1. (11$\bar{2}$0)-oriented GaAl$_{2}$B$_{2}$As$_{5}$ surface in R3m, rhombohedral, 7.5 Å thick: rMS-RPBEl conduction band minimum below the vacuum level 4.10 eV
2. (010)-oriented MgLa$_{2}$ZrO$_{6}$ surface in P2$_{1}$/c, monoclinic, 5.8 Å thick: HSE06 conduction band minimum below the vacuum level 1.60 eV
3. (110)-oriented AuAlS$_{2}$ surface in P2/c, monoclinic, 15.7 Å thick: r²SCAN+D4 conduction band minimum below the vacuum level 5.10 eV
4. (010)-oriented ordered Sn$_{0.4}$Ge$_{0.6}$Se$_{0.8}$Te$_{0.2}$ surface in Cm, monoclinic, 6.1 Å thick: HISS+SOC conduction band minimum below the vacuum level 3.98 eV